DFT results

clean surface of InGaZnO4 in the amorphous phase, surface Zn atom (bonded to 3 O, and to F of the adsorbate; 1.6 Å below the adsorbate-free surface's top heavy atom) beside intact adsorbed BF3, coverage 0.86 per nm² by r2SCAN on r2SCAN+rVV10 geometries (remark: one small patch, and a learned potential made the glass) -> Bader charge of Zn (ground state) 1.35 e, Bader charge of Zn (with the core hole, counting its charge) 1.95 e
zinc oxide, S substitutional on O paired with H at an interstitial site, charge +1, atom: Zn with 3 O at 1.88 to 2.39 Å, 1 S at 2.22 Å and 2 Zn at 2.71 to 2.72 Å, 2.2 Å from the defect by DFT (r2SCAN) -> Bader charge of Zn (ground state) 1.13 e, change in the Bader charge of Zn (from the perfect crystal) -0.14 e